Simulation summary

formula	system	functional	remark	lowest stable charge state [e]
alpha-AlF3	Mn_i defect	r2SCAN with HSE06 band edges	a lower state may be missing; a further charge may be stable; the guest may have taken a host atom's site	-1